First-principles data

Formula  Space group  Case  Method  Bader atomic charge of potassium in the transition-state configuration [e]  Magnetic moment of K at the transition state [μ_B]  V_rel (saddle point) [Å3]  Minimum K-Al distance at the transition state [Å]  Minimum K-Ru distance at the transition state [Å]
RuAl  Pm-3m  K migration by the vacancy mechanism, on Ru's site, paired with a vacancy of Ru  r²SCAN  0.47  0  17.2  2.75  2.91